Task: estimate the PBEsol on HSE06 geometries result for Au on Si's site next to interstitial Cr in diamond cubic Si [Fd-3m] (charge 0, spin 3/2, about C3v symmetry, nucleus: Si with 4 Si at 2.36 Å, 6.07 Å from the atom with the most spin, mean of 6 alike) (remark: may be spin-contaminated; sensitive to the k-mesh; the isotropic part lacks core polarization).
Answer: isotropic ²⁹Si hyperfine coupling a 3.63 MHz and axial ²⁹Si hyperfine coupling b (A∥ = a + 2b) 0.66 MHz

Q: What does PBEsol on HSE06 geometries give for the complex formed by a fluorine substitutional on carbon and silicon on the carbon site in 4H-SiC (4H polytype, charge 0, spin 1/2, on the quasi-cubic site of C and the quasi-cubic site of C, about C1 symmetry, nucleus: Si with 4 C at 1.85 to 1.90 Å, 2.97 Å from the atom with the most spin) (remark: the isotropic part lacks core polarization)?
A: The isotropic ²⁹Si hyperfine coupling a is -24.1 MHz and the axial ²⁹Si hyperfine coupling b (A∥ = a + 2b) is -0.84 MHz.